{"compound": "Sr3Au2Zn2As4", "space_group": "P-3m1", "method": "PBEsol", "theoretical band gap [eV]": 0.00}
{"compound": "NiZrGeAs", "space_group": "P4/nmm", "system": "at 4 GPa", "method": "PBEsol+DMFT", "theoretical band gap [eV]": 0.00}
{"compound": "Ir8Ni", "space_group": "I4/mmm", "system": "+2% biaxial strain in the (110) plane", "method": "LDA", "theoretical band gap [eV]": 0.00}
{"compound": "In4Al2NAs5", "space_group": "P3m1", "system": "at 1.5 GPa", "method": "revM06", "theoretical band gap [eV]": 1.31}